First-principles data

## clean p(2×2)-reconstructed Si0.5Ge0.5(100) surface with asymmetric dimers, Cl atom (bonded to Mo, and to Si of the surface) of intact adsorbed MoO2Cl2, at a coverage of 0.82/nm²
r²SCAN ΔSCF on r²SCAN+rVV10 geometries results
remark: not checked against measurements; one random arrangement of the alloy; at best metastable, as a reacted form is lower
initial-state contribution to the Cl 2p3/2 core-level shift relative to Cl bonded to Mo in gas-phase MoO2Cl2: 0.38 eV